* zirconium tantalum niobium oxide Zr2Ta5NbO12 in P1: HSE06 (remark: doubtful: it includes the strain energy of another functional's geometry) energy of mixing from ZrNb3O6 and ZrTa3O6 in the R-3 structure -2.267 meV/atom